Task: estimate the B2GP-PLYP-D3(BJ)//ωB97X-D3(BJ) result for dissociative ionization of gaseous CClBr into CBr + Cl⁺ + 2 e⁻ by electron impact (remark: this method's mean absolute error is over its lab check's limit).
Answer: thermochemical threshold energy at 0 K 16.18 eV